Simulation summary

K2Ca2BiAs [P4mm] by r2SCAN+SOC (remark: doubtful: it includes the strain energy of another functional's geometry) -> E_mix (ref. KCaAs and KCaBi, both P4/nmm) 14.74 meV per atom